According to MS0, La4P2SbTe (P2/m, #10) (lattice fixed to that of La4SbP2Se) has a computed energy band gap of 0.00 eV.

At the PET-MAD-S 1.6 (machine-learned potential) level, AsMoP (Pca21, #29) (ε_biax = +2% in the (001) plane) shows an elastic strain energy of 12.39 meV/atom and an avg. in-plane stress (+ = tension) of 5.920 GPa.

According to DFT (r2SCAN), Ti2Mn3Al (Cmmm) (remark: doubtful) has a magnetic moment of 0.90 μB/atom.

According to DFT (r2SCAN), STe5Zr4 (C2/m, #12) (ε_biax = +3% in the (010) plane) has a maximum distance from S to its first-shell neighbors of 2.608 Å and an out-of-plane strain ε⊥ for the (010) orientation of -1.221 %.